First-principles data

- [Cr(C6H5O7)(H2O)3] = [Cr(C6H5O7)(OH)(H2O)2]⁻ + H⁺ in aqueous solution, ligand, in any protonation state: citrate: r²SCAN-D4/SMD//B3LYP-D4 with no outer waters and a literature proton hydration energy (remark: the same calculation in ωB97M-V/SMD missed its lab check; the method's mean absolute error on like measurements is 4.0 log units) pKa at 25 °C 5.9
- complex of Mo(CH3)F5 with In(CH3)2F formed when MoF6 and In(CH3)3 exchange ligands in the gas phase, spin singlet: r²SCAN-D4//ωB97X-D3(BJ) (remark: not checked against measurements) enthalpy at 298 K relative to the separated reactants -116.4 kJ/mol